We ran HISS on the (100) surface of YTi2Ga2 (I4/mmm) (4.0 Å film) and found that its net magnetization is 0.81 μB per atom.